Simulation summary

Formula & Case & Functional & Remark & ΔBE(Co 2p3/2) vs. the substrate peak [eV] \\
\hline
clean Si-Co-Si trilayer-terminated CoSi$_2$(111) & surface Co atom (bonded to 7 Si, and to Ga of the adsorbate; 0.5 Å below the adsorbate-free surface's top heavy atom) beside intact adsorbed GaCl3, surface concentration Γ = 0.91 nm⁻² & PBEsol ΔSCF on r2SCAN+rVV10 geometries & its lab check passed, but had no case like this; partly dissociated, with a bond stretched by over 18%; at best metastable, as a reacted form is lower & 0.10 \\